[r2SCAN+rVV10] PbSrTe2 (space group I41/amd): average volume per atom = 35.7 Å³ per atom